Computed values

When PbNaAsTe3 in Cm is calculated with r2SCAN+rVV10, the density ρ is 6.18 g/cm3, the decomposition energy (negative if stable) is 41 meV atom⁻¹ and the E_coh is 2.89 eV/atom. We ran r2SCAN+U on Co2TeO6 in P-31c and found that its maximum atomic magnetic moment μ_max is 2.63 μ_B, its magnetization is 0.50 T and its lowest energy among non-FM spin configurations, referenced to FM is 7 meV per magnetic atom. When MoCuKS4 in C2 is calculated with DFT-r2SCAN, the density ρ is 3.09 g/cm3 and the E_coh is 4.01 eV/atom. We ran DFT-HSE06 on HfMnO3 in R32 and found that its calculated smallest valence-to-conduction band separation at the same k-point is 4.65 eV. We ran DFT-PBE on GaOsZr in P-62m and found that its elastic shear modulus is 60 GPa and its Young's modulus is 161 GPa. We ran DFT-r2SCAN on Bi3Ti2Zr3 in P6_3/mcm and found that its density ρ is 9.32 g/cm3, its decomposition energy (negative if stable) is 62 meV atom⁻¹, its E_coh is 4.47 eV/atom and its D(E_F) is 0.73 per eV per atom. When Cs2RbAg3 in P-3m1 is calculated with DFT-HSE06, the calculated VBM–CBM gap is 1.33 eV. When Rh2KSiP in Pnma is calculated with r2SCAN+rVV10, the atomic volume is 20.1 Å3/atom. We ran DFT-PBE on β-ThAs2 and found that its magnetization M is 0.00 μB/atom. When EuPO2N in Cmc21 is calculated with r2SCAN+rVV10, the formation energy is -2.39 eV/atom. When Sr2RuN3 in P-62m is calculated with a learned potential, on a structure that the potential relaxed and DFT didn't, the mean atomic volume of the structure optimised with a machine-learned potential and not with DFT is 16.62 Å3/atom, the ΔE_f with both energy and relaxation from an ML potential instead of DFT is -0.282 eV/atom and the energy relative to competing phases from a machine-learning potential, on a geometry optimized with the potential but not with DFT is 165 meV atom⁻¹. When CuSrIO6 in R3 is calculated with r2SCAN+rVV10 (remark: the magnetic order is undecided), the magnetization M is 0.22 μB/atom. We ran r2SCAN+rVV10 on SnCa4SBr2 in Cccm and found that its formation energy is -1.69 eV/atom. When Lu5Cs3Sb6 in F222 is calculated with r2SCAN+rVV10, the atomic volume is 41.5 Å3/atom. When Fe4H in I-42m is calculated with DFT-r2SCAN, the maximum atomic magnetic moment μ_max is 2.36 μ_B, the magnetization is 2.42 T, the absolute DOS spin polarization at E_F is 43 % and the lowest energy among non-FM spin configurations, referenced to FM is 265 meV per magnetic atom. When AuTlBr2 in I4/mcm is calculated with DFT-HSE06, the calculated smallest valence-to-conduction band separation at the same k-point is 1.92 eV. When Zn2Mg3Ba in P6/mmm is calculated with DFT-r2SCAN, the atomic volume is 25.2 Å3/atom. When CsAg2F5 in C2/c is calculated with r2SCAN+rVV10, the maximum atomic magnetic moment μ_max is 0.43 μ_B, the magnetization is 0.00 T and the lowest energy among non-FM spin configurations, referenced to FM is -51 meV per magnetic atom. When trigonal LiNaSO4 is calculated with DFT-r2SCAN, the density ρ is 2.55 g/cm3, the decomposition energy (negative if stable) is -3 meV atom⁻¹ and the E_coh is 4.43 eV/atom. In the lab, LiNaSO4 (P31c) shows a density of 2.54 g/cm³ (hexagonal). When Ir13Ta3P2 in P4/mmm is calculated with DFT-r2SCAN, the bulk modulus B_0 is 326 GPa. When SnLi in I4_1/a is calculated with DFT-r2SCAN, the density ρ is 4.53 g/cm3, the E_coh is 2.73 eV/atom and the D(E_F) is 0.135 per eV per atom. When YbMg4Te5 in I-4 is calculated with r2SCAN+rVV10, the density ρ is 4.29 g/cm3, the decomposition energy (negative if stable) is 95 meV atom⁻¹ and the E_coh is 3.30 eV/atom. When Li2IBr in R3 is calculated with DFT-PBE, the magnetization M is 0.00 μB/atom. We ran DFT-r2SCAN on CuSr2H6 in Fm-3m and found that its density ρ is 3.95 g/cm3, its decomposition energy (negative if stable) is 90 meV atom⁻¹, its E_coh is 2.75 eV/atom and its D(E_F) is 0.21 per eV per atom. When Rb2Fr2OBr2 in P-62m is calculated with r2SCAN+rVV10, the magnetization M is 0.00 μB/atom. We ran r2SCAN+rVV10 on Sn2TlSbO8 in Immm and found that its formation energy is -1.59 eV/atom. We ran DFT-r2SCAN on V4CeB4 in Immm and found that its formation energy is -0.64 eV/atom. We ran DFT-r2SCAN on MnMoB2 in Pmc2_1 and found that its density ρ is 7.49 g/cm3, its E_coh is 5.79 eV/atom and its D(E_F) is 0.27 per eV per atom. We ran DFT-r2SCAN on Cr2MnSe4 in Fd-3m and found that its magnetization M is 1.57 μB/atom. When MnGeIrO6 in P-42_1m is calculated with DFT-r2SCAN, the density ρ is 7.87 g/cm3, the decomposition energy (negative if stable) is 32 meV atom⁻¹ and the E_coh is 5.03 eV/atom. We ran DFT-r2SCAN on InAuLu in P-62m (spin-paired calculation) and found that its bulk modulus B_0 is 99 GPa. When Rb2K4Kr3Te3 in I4/mmm is calculated with DFT-r2SCAN, the density ρ is 3.42 g/cm3, the decomposition energy (negative if stable) is 50 meV atom⁻¹ and the E_coh is 1.86 eV/atom.